Computed values

With r2SCAN meta-GGA, we obtain for a neutral C interstitial in MgLa2Au3Ga4 (P-4m2) (30-atom cell) a DOS near EF (about ±0.4 eV) of 0.411 states/eV per atom.
With GGA-PBEsol, we obtain for neutral V_{Mo} (site 2 of 2) in TiMoSiC3 (P3m1) (periodic cell with 48 atoms) a DOS near EF (about ±0.4 eV) of 0.278 states/eV per atom.